Calculated properties

Ba4P2S (I-42d, #122) was studied in r2SCAN+rVV10, where its density ρ equals 4.71 g/cm^3, its E_compound − E_competing phases equals -34 meV per atom and its energy of cohesion equals 4.36 eV/atom.
MgGa3 (Pm-3m, #221) was studied in PBE, where its density ρ equals 5.17 g/cm^3, its E_compound − E_competing phases equals 13 meV per atom, its energy of cohesion equals 2.43 eV/atom and its DOS at E_F equals 0.33 per eV per atom.
MnGe4Te5 (Pmn21) was studied in r2SCAN, where its density ρ equals 5.61 g/cm^3, its E_compound − E_competing phases equals 40 meV per atom and its energy of cohesion equals 3.14 eV/atom.
Within r2SCAN+rVV10, 2H-AuAlO2 is found to have a density ρ of 9.64 g/cm^3, an E_compound − E_competing phases of 19 meV per atom and an energy of cohesion of 5.44 eV/atom.